Computed values

Task: estimate the DFT-HSE06 result for Zn2SeTe (R3m).
Answer: calculated band gap 1.39 eV
In experiments on ZnSe0.5Te0.5 (alloy, F-43m), the band gap is 2.3 eV.

Task: estimate the DFT-r2SCAN result for V2TiWC4 (Pmm2, No. 25).
Answer: formation energy -0.20 eV per atom

Task: estimate the DFT-PBEsol result for In2Ru (Fddd, No. 70).
Answer: density of states within about 0.2 eV of the Fermi level 0.128 states/eV per atom, shear modulus (Hill average) 54.23 GPa, Young's modulus (Hill average) 143.3 GPa, Poisson's ratio (Hill average) 0.321, longitudinal speed of sound in a polycrystal 4.500 km/s and transverse speed of sound in a polycrystal 2.308 km/s

Task: estimate the DFT-HSE06 result for Pt2Mo-type MoNi2 (Immm) (-1.5% biaxial strain in the (001) plane).
Answer: volume 11.7 Å³ per atom